{"formula": "clean (001)-oriented monoclinic HfO₂ surface", "case": "surface O atom (bonded to H and 2 Hf; donating an H bond to F; 0.1 Å above the adsorbate-free surface's top heavy atom) beside reacted HF (split into F (on Hf) and H (on O)), coverage 0.95 × 10¹⁴ cm⁻²", "xc": "r2SCAN on r2SCAN+rVV10 geometries", "remark": "the surface is metastable, as it has a lower form; other products may be lower", "ground-state partial charge on O from Bader analysis [e]": -1.36, "net Bader charge of the core-ionized oxygen atom, core-hole charge included [e]": -0.82}
{"formula": "clean (1̄11)-oriented monoclinic ZrO₂ surface", "case": "surface O atom (bonded to 2 Zr, and to Hf of the adsorbate; 0.1 Å above the adsorbate-free surface's top heavy atom) beside intact adsorbed Hf(NEtMe)4, coverage 0.75 × 10¹⁴ cm⁻²", "xc": "r2SCAN on r2SCAN+rVV10 geometries", "ground-state partial charge on O from Bader analysis [e]": -1.31, "net Bader charge of the core-ionized oxygen atom, core-hole charge included [e]": -0.81}
{"formula": "rutile SnO2", "sg": "P42/mnm", "case": "Ga on Sn's site next to Sb on Sn's site, charge 0, atom: O with 1 Sb at 1.98 Å, 1 Ga at 2.08 Å and 1 Sn at 2.08 Å, 2.0 Å from the defect", "xc": "r²SCAN", "ground-state q_Bader(O) [e]": -1.27, "defect-induced change in the Bader charge on oxygen [e]": 0.02}
{"formula": "InGaZnO₄", "sg": "P2/m", "case": "Li substitutional on Zn, Ga and Zn ordered in rows, charge -1, atom: O with 2 Ga at 1.87 Å, 1 Li at 2.02 Å and 1 Zn at 2.25 Å, 2.0 Å from the defect", "xc": "r²SCAN", "ground-state q_Bader(O) [e]": -1.32, "defect-induced change in the Bader charge on oxygen [e]": -0.02}
{"formula": "amorphous Al2O3 with 7.2 OH per nm²", "case": "surface O atom (bonded to H and 2 Al; donating an H bond to O; 2.5 Å below the adsorbate-free surface's top heavy atom) beside intact adsorbed TaF5, coverage 0.90 per nm²", "xc": "r2SCAN on r2SCAN+rVV10 geometries", "remark": "one small patch, and a learned potential made the glass; the surface is metastable, as it has a lower form; a bond of the surface opens", "ground-state partial charge on O from Bader analysis [e]": -1.55, "net Bader charge of the core-ionized oxygen atom, core-hole charge included [e]": -0.91}
{"formula": "Mo(110)-(2×1)-O (θ = 1/2, 3-fold hollow sites)", "case": "surface O atom (bonded to 3 Mo, and to Al of the adsorbate; 0.2 Å above the adsorbate-free surface's top heavy atom; one of 2 alike) beside reacted AlCl3 (split into AlCl2 (on O) and Cl (on Mo)), coverage 0.89 × 10¹⁴ cm⁻²", "xc": "r2SCAN on r2SCAN+rVV10 geometries", "remark": "other products may be lower", "ground-state partial charge on O from Bader analysis [e]": -1.35, "net Bader charge of the core-ionized oxygen atom, core-hole charge included [e]": -0.87, "range of initial-state O 1s core-level shifts among like atoms (max − min) [eV]": 0.11}
{"formula": "α-cristobalite SiO2(101) with 4.9 single silanols per nm²", "case": "surface O atom (bonded to Si, and to Hf of the adsorbate; 0.4 Å below the adsorbate-free surface's top heavy atom) beside the adsorbed product of the step O-Hf(NEt2)3* → O-Hf(NEt2)(NEtCHMe)* + HNEt2 (earlier: Hf(NEt2)4 binds at O-H and loses NEt2 as HNEt2), coverage 0.61 per nm²", "xc": "r2SCAN on r2SCAN+rVV10 geometries", "remark": "the product may have lower forms", "ground-state partial charge on O from Bader analysis [e]": -1.50, "net Bader charge of the core-ionized oxygen atom, core-hole charge included [e]": -0.85}
{"formula": "Ru", "sg": "P63/mmc", "case": "interstitial O at the I2 stacking fault on (0001)", "xc": "r²SCAN", "Bader charge on O at the most stable fault site [e]": -0.99, "distance between oxygen and its closest atom at the energetically most favorable site in the fault [Å]": 1.914, "net atomic charge of O from Bader analysis, far from the fault [e]": -0.98, "dNN(O) far from the fault [Å]": 1.875, "V_rel (far from the fault) [Å3]": 11.2}
{"formula": "sinoite (Si₂N₂O)", "case": "vacant Si site adjacent to an O antisite on the N site, q = -1", "xc": "r²SCAN", "Bader partial charge q on one oxygen atom lying 2.8 Å from the defect center [e]": -1.62, "Bader partial charge q on one silicon atom lying 2.8 Å from the defect center [e]": 3.11, "Bader partial charge q on one nitrogen atom lying 3.3 Å from the defect center [e]": -1.55, "Bader partial charge q on one silicon atom lying 3.4 Å from the defect center [e]": 3.15, "Bader partial charge q on one silicon atom lying 3.6 Å from the defect center [e]": 3.16, "Bader partial charge q on one nitrogen atom lying 3.9 Å from the defect center [e]": -2.31}
{"formula": "cubic Y2O3", "sg": "Ia-3", "case": "interstitial O next to interstitial O, charge 0, atom: O with 1 O at 1.47 Å and 3 Y at 2.22 to 2.42 Å, part of the defect", "xc": "r²SCAN", "ground-state q_Bader(O) [e]": -0.71, "defect-induced change in the Bader charge on oxygen [e]": 0.76}
{"formula": "anatase TiO₂", "sg": "I4₁/amd", "case": "vacant O site, charge +2, atom: O with 2 Ti at 1.80 Å, part of the defect", "xc": "r²SCAN", "ground-state q_Bader(O) [e]": -1.11, "defect-induced change in the Bader charge on oxygen [e]": 0.05}
{"formula": "bare NiAl(110)", "case": "O atom (in C2H3O; bonded to C, and to Al of the surface; accepting an H bond from O) of reacted acetic acid (split into C2H3O (on Al and Ni) and OH (on Al and Ni)), coverage 1.08 per nm²", "xc": "r2SCAN on r2SCAN+rVV10 geometries", "remark": "other products may be lower", "ground-state partial charge on O from Bader analysis [e]": -1.34, "net Bader charge of the core-ionized oxygen atom, core-hole charge included [e]": -0.84, "Bader electrons gained by the adsorbate upon core-hole creation (overestimates the charge transfer)": 0.79}
{"formula": "amorphous Si3N4 with 4.3 NH2 and 4.3 NH per nm²", "case": "O atom (in C6MoO6; bonded to C, and to Si of the surface) of reacted Mo(CO)6 (turned into C6H2MoNO6 (with NH2 from the slab, on Si)), coverage 0.86 per nm²", "xc": "r2SCAN on r2SCAN+rVV10 geometries", "remark": "one small patch, and a learned potential made the glass; the surface is metastable, as it has a lower form; other products may be lower", "ground-state partial charge on O from Bader analysis [e]": -1.44, "net Bader charge of the core-ionized oxygen atom, core-hole charge included [e]": -0.85, "Bader electrons gained by the adsorbate upon core-hole creation (overestimates the charge transfer)": 0.23}
{"formula": "additional O atom in a-Ru₇₂B₂₈", "case": "in one cell, at the highest saddle of the easiest endless path, with nearby atoms B 1.41, Ru 2.00, Ru 2.13, Ru 2.33, Ru 2.45 Å away", "xc": "r²SCAN", "remark": "a learned potential made the glass", "Bader effective charge of O [e]": -1.32, "approximate V̄_O per atom [Å3]": 10.0, "maximum host-atom displacement d_max (found for ruthenium) [Å]": 0.65}
{"formula": "HfZrO₄", "sg": "Pc", "case": "H at an interstitial site adjacent to a Mg substitutional on Hf, polar orthorhombic phase, Hf and Zr in alternate (001) planes, charge -1, atom: O with 1 H at 0.97 Å, 1 Mg at 2.13 Å, 1 Hf at 2.24 Å and 1 Zr at 2.31 Å, 1.0 Å from the defect", "xc": "r²SCAN", "ground-state q_Bader(O) [e]": -1.38, "defect-induced change in the Bader charge on oxygen [e]": -0.06}
{"formula": "Ir(111) (clean surface)", "case": "O atom (bonded to C, and to Ir of the surface; accepting an H bond from O) of intact adsorbed acetylacetone (enol), coverage 0.98 × 10¹⁴ cm⁻²", "xc": "r2SCAN on r2SCAN+rVV10 geometries", "ground-state partial charge on O from Bader analysis [e]": -1.05, "net Bader charge of the core-ionized oxygen atom, core-hole charge included [e]": -0.70, "Bader electrons gained by the adsorbate upon core-hole creation (overestimates the charge transfer)": 0.73}